DFT results

According to r²SCAN, actinium protactinium oxide (AcPa2O6) (P-3m1) has a magnetic moment per atom of 0.1 Bohr magnetons per atom.

At the r²SCAN level, scandium ruthenium tin silicide (Sc3Ru3Sn2Si) (P-62m) shows an average interband ε₂ between 800 and 2500 nm of 18.

According to r²SCAN, HfTaW4 intermetallic (F-43m) has a bare intraband plasma frequency ħω_p of 5.08 eV, a lowest plasmon excitation energy of 23.19 eV, a solar absorptivity of the opaque material of 44 %, a luminous transmittance T_lum for a 10 nm thin film of 12 % and an average interband ε₂ between 800 and 2500 nm of 16.

According to r²SCAN, cesium gold hydride (Cs7Au5H2) (Immm) has an average interband ε₂ between 800 and 2500 nm of 5.8.

According to r²SCAN, Ca2Cu7Zn intermetallic (P-4m2) has a worst-axis ρ0λ of 16.7 ×10⁻¹⁶ Ω m².

According to r²SCAN, TiNbMnRu intermetallic (P4mm) has a ruthenium 4d occupation number per atom of 7.3 and an occupied Ru 4d band centre relative to EF of -3.16 eV.

At the r²SCAN+rVV10 level, potassium thallium indium iodide (K3Tl4InI8) (R-3m) shows a calculated band gap with SOC of 1.81 eV.

At the r²SCAN level, NiAs-type ZrTe (P63/mmc) shows an average interband ε₂ between 800 and 2500 nm of 36.

At the r²SCAN+rVV10 level, C10H14N2O4S (P-1) shows an electron density-of-states effective mass of 6.0 mₑ, a 300 K effective density of conduction-band states NC of 3.7e+20 cm⁻³, a spacing of the two lowest CBs of 0.01 eV, an effective mass (holes) of 22 mₑ, a density of states effective mass of holes of 13 mₑ and a hole effective density of states (Nv) at 300 K of 1.2e+21 cm⁻³.

At the r²SCAN level, Ti3RuRh2 intermetallic (P4/mmm) shows a density of states at the Fermi level of 0.92 per eV per atom.

At the r²SCAN level, Ag2Ga5Al4 intermetallic (C2/m) shows a mean Bader basin volume V_Bader of Ag of 21.7 Å^3, a mean Bader basin volume V_Bader of Ga of 19.1 Å^3 and a mean Bader basin volume V_Bader of Al of 13.5 Å^3.

According to r²SCAN, Zr6CrIn2 (P-62m) has a zirconium 4d occupation number per atom of 3.0, an occupied Zr 4d band centre relative to EF of -1.31 eV, a chromium 3d occupation number per atom of 5.0, an occupied Cr 3d band centre relative to EF of -1.98 eV, an indium 5s occupation number per atom of 1.2 and an occupied In 5s band centre relative to EF of -5.78 eV.

According to r²SCAN+rVV10, CeYbCuTe3 (Cmcm) has a mean net atomic charge of Ce from Bader analysis of 1.63 e, a mean net atomic charge of Yb from Bader analysis of 1.49 e, a mean net atomic charge of Cu from Bader analysis of 0.12 e and a mean net atomic charge of Te from Bader analysis of -1.08 e.

According to r²SCAN+U, Sr2La2Mn4O11 (I4/mmm) has a N_4d(EF) of Sr in states/(eV·Sr atom) of 0.002, a N_5d(EF) of La in states/(eV·La atom) of 0.001, a N_4f(EF) of La in states/(eV·La atom) of 0.001, a N_3d(EF) of Mn in states/(eV·Mn atom) of 0.16 and a N_2p(EF) of O in states/(eV·O atom) of 0.047.

At the r²SCAN level, LaRh2Sn2 intermetallic (P4/nmm) shows a density of states at the Fermi level of 0.63 per eV per atom.

At the r²SCAN level, YMg2Au2Ga2 intermetallic (R-3m) shows a gallium 4p occupation number per atom of 2.8 and an occupied Ga 4p band centre relative to EF of -2.75 eV.